[r²SCAN] rhombohedral ScYO2 in R-3m, no. 166: nearest neighbours (Sc–O) = 2.01 Å, nearest neighbours (Y–O) = 2.30 Å